Computed values

Calculations on the reaction RuO3(OH)* + H2 → (RuO3(OH)·H2)* (with its H-H bond parted) on Cu2O(100) with 5.6 bridging OH per nm² (a model of copper's native oxide), carrying the product of O-H* + RuO4 → O-RuO3(OH)* (at a gas pressure of 10 Pa, in a 1.43 nm² simulation cell) with transition-state theory on HSE06-D3(BJ)//r2SCAN+rVV10 (remark: not checked against measurements; the precursor's own reaction is doubtful) yield a common logarithm of the net per-site reaction rate in s⁻¹ at 150 °C, competition from other reactions ignored of -9.3, a common logarithm of the net per-site reaction rate in s⁻¹ at 250 °C, competition from other reactions ignored of -7.0, a common logarithm of the net per-site reaction rate in s⁻¹ at 350 °C, competition from other reactions ignored of -5.4 and a common logarithm of the net per-site reaction rate in s⁻¹ at 450 °C, competition from other reactions ignored of -4.2.
Calculations on the (S_N–V_N) defect complex in α-gallium(III) nitride (charge 0, atom: S with 4 Ga at 2.26 to 2.40 Å, part of the defect) with DFT-r2SCAN yield a ground-state q_Bader(S) of -1.02 e.
Calculations on CH3CH2I_ads on ruthenium (0001) with detailed balance with unit sticking on optB88-vdW//rev-vdW-DF2 (remark: the same calculation in rev-vdW-DF2 missed its lab check on binding energies) yield a log10(k_des/s⁻¹) at 200 °C of 1.8, a log10(k_des/s⁻¹) at 300 °C of 4.3 and a log10(k_des/s⁻¹) at 400 °C of 6.0.
Calculations on the reaction O-H* + HfCl4 → O-HfCl3* + HCl at a full inhibitor layer of aniline (bound by aniline + OH* → C6H6N* + H2O; 2.7 per nm²), less one molecule per cell, on amorphous TiO2 with 4.1 OH/nm² (A = 1.46 nm² per cell) with r2SCAN+rVV10 (remark: one patch of a glass that a learned potential made) yield a Bader atomic charge of the H atom taking part in the reaction, at the transition state of 0.37 e, a Bader atomic charge of the Hf atom taking part in the reaction, at the transition state of 2.54 e and a Bader atomic charge of the Cl atom taking part in the reaction, at the transition state of -0.40 e.
Calculations on the elementary step cyclo[C(CHCH)CHCHCHCHCH]* → cyclo[C(CHCH)CCHCHCHCH]* + H* on the Mo(321) surface with harmonic transition-state theory on optB88-vdW//rev-vdW-DF2 (remark: the same calculation in rev-vdW-DF2 missed its lab check on barriers) yield a log10 of the forward rate constant in s⁻¹ at 200 °C of 4.6, a log10 of the forward rate constant in s⁻¹ at 300 °C of 6.0, a log10 of the forward rate constant in s⁻¹ at 400 °C of 7.0 and a log10 k_b (s⁻¹ per site, unit coverages) at 300 °C of 3.8.
With r2SCAN-D4//ωB97X-D3(BJ), we obtain for gaseous ZrCpH (name: (cyclopentadienyl)hydridozirconium) (remark: not checked against measurements) an ionization energy without geometry relaxation of 6.28 eV, an adiabatic ionization energy (AIE) of 6.02 eV and an EA_vert of 0.60 eV.
With PBEsol + non-self-consistent spin-orbit coupling on rescaled r2SCAN geometries, we obtain for a freestanding 0.67 nm thick membrane with (111) surface orientation, made of iridium (#225) (slab of 3 atomic layers, ordered O adlayer (7.8 atoms/nm²) on the top surface, 300 K, transport along [10-1]) (remark: not checked against measurements; functionals differ widely on its moments) a Sharvin conductance per width G_Sh/W at a Fermi-level offset of -0.2 eV of 11.8 G₀/nm, a Sharvin conductance per width G_Sh/W at a Fermi-level offset of -0.1 eV of 12.0 G₀/nm, a Sharvin conductance per width G_Sh/W at a Fermi-level offset of +0.1 eV of 11.7 G₀/nm and a Sharvin conductance per width G_Sh/W at a Fermi-level offset of +0.2 eV of 10.4 G₀/nm.
Calculations on the initial uptake of HfCl4 after the inhibitor aniline (100 Pa; a full layer wherever it stays) on disordered RuO2 layer on Ru(0001), with 3.8 OH per nm² (a model of ruthenium's native oxide) versus amorphous SiO2 with 4.1 OH per nm² (partial pressure of the precursor: 10 Pa) with transition-state theory on optB88-vdW//r2SCAN+rVV10 (no better than guessing on published processes) (remark: r2SCAN+rVV10 missed its lab check on sticking probabilities; first steps on ideal surfaces, not a film's selectivity; one patch of a glass that a learned potential made; the limits are for a further step that takes 1 s or no time; the slab has a lower form; this approach missed its lab check on selectivity; uptake on oxidised Ru is rough) yield a lower limit of log10 of the uptake rate on oxidised Ru over that on SiO2 at 250 °C of -14.3, a lower limit of log10 of the uptake rate on oxidised Ru over that on SiO2 at 350 °C of -14.1, a log10 of the oxidized-Ru/SiO2 uptake rate ratio, upper limit, at 250 °C of -10.3 and a log10 of the oxidized-Ru/SiO2 uptake rate ratio, upper limit, at 350 °C of -9.5.
Calculations on the reaction O-H* + Ru(tmm)(CO)3 → O-Ru(CO)3(tmm·H)* (Ru(tmm)(CO)3 = tricarbonyl(trimethylenemethane)ruthenium) on a-MoO3 surface (4.1 OH nm⁻²) representing the native oxide of molybdenum (A = 1.46 nm² per cell) with r2SCAN+rVV10 (remark: one patch of a glass that a learned potential made) yield a d_TS(H–C) of the bond formed in the reaction of 1.38 Å, a d_TS(Ru–O) of the bond formed in the reaction of 3.14 Å, a d_TS(O–H) of the bond cleaved in the reaction of 1.34 Å, a TS imaginary frequency (lower bound) of 1110 cm^-1 and a ZPE correction to E_TS (reference: separated reactants) of -0.10 eV.
With r2SCAN+rVV10 on rescaled rev-vdW-DF2 geometries, we obtain for Cl_Si defect 2.8 Å beneath the Si/Ti-terminated (131) surface of C54 TiSi2 (lattice parameters a < b < c) (remark: the same calculation in rev-vdW-DF2 missed its lab check on pure metals) a formation energy of substitutional Cl on the Si site relative to HCl(g) − 1/2 H2(g) and Si(s) of 1.79 eV and a segregation energy relative to the equivalent site 4.6 Å below the surface (negative if this site is favored) of 0.07 eV.
Calculations on gallium vacancy near the heterointerface of pseudomorphic Al0.5Ga0.5N grown on GaN(0001) (6.0 Å into the Al0.5Ga0.5N from interface 2, the N face, (000-1), of GaN against Al0.5Ga0.5N, at a site bonded to 4 N, Fermi level at the VBM of GaN, against α-Ga) with DFT-HSE06 (remark: one site in one model; a broken-symmetry spin state; a hybrid's energy for a metal is a doubtful reference; not checked against measurements) yield a formation energy (q = +1) of 7.35 eV.
Calculations on an O atom (bonded to 1 In, 1 Ga and 2 Zn at 1.88 to 2.29 Å) in amorphous InGaZnO4 (cooled at 3 K/ps) (defect-free, quenched sample 5) with LAK on r2SCAN geometries (remark: such values missed their lab check; a learned potential made the glass) yield an oxygen-17 quadrupolar coupling C_Q of -2.29 MHz.
Calculations on the gas-phase dissociative ionization e⁻ + InFBr → InF + Br⁺ + 2 e⁻ with PBE0-D3(BJ)//ωB97X-D3(BJ) (remark: not checked against measurements) yield a thermodynamic energy threshold E_thr at 0 K of 13.12 eV.
With r2SCAN on r2SCAN+rVV10 geometries, we obtain for the reaction Si-Si + HCl → Si-Cl + H-Si of one molecule with one Si-Si bond in hydrogenated a-SiC containing 42 atom % H (Si40C44H60 supercell) (one scissile bond of 2.28 Å chosen for a low-energy transition state, 2 C and 2 Si around the attacked Si, 3 C and 1 Si around the leaving Si at 103°, 112° and 117° to the scissile bond) (remark: barely checked against measurements; the glass is a bond-switching model; other bonds change too; probably about 0.2 eV too low, to judge by coupled cluster on molecules) a relative TS energy ΔE_TS (w.r.t. the gas-phase reactant and guest-free glass) of 1.44 eV and a transition-state energy above the molecule's lowest state beside the bond of 0.98 eV.
With r2SCAN+rVV10, we obtain for an m-HfO2 (-111) slab in vacuum (P21/c, 3 cation layers) (clean slab) (remark: this method missed its lab check) a cation interlayer relaxation Δd_1,2 vs. bulk (counted from the surface inward, top and bottom averaged) of 0.6 %.
Calculations on a Pca2_1 HfO2 (001) slab in vacuum (6 cation layers) (polar axis c, 1×2 cell, with 2 × (OH⁻ added on the positive face and H⁺ added on the negative face), doped with 1 Y for Hf and 1 interstitial H per 52 Å² cell, dopants in the outermost cation layer at the polarization's negative face) with r2SCAN on r2SCAN+rVV10 geometries (remark: not checked against measurements) yield a solution energy (taking up bixbyite Y2O3 and H2O and giving off monoclinic HfO2) of -1.701 eV per Y.